DFT results

When 1T-silicon ditelluride is calculated with rev-vdW-DF2, the mass density is 5.67 g/cm3, the signed distance to the hull of all other phases (positive above) is 77 meV per atom and the Fermi-level density of states is 0.56 per eV per atom. In experiments on SiTe2 (CdI2 type, P-3m1), the density is 4.39 g/cm³ (pycnometry).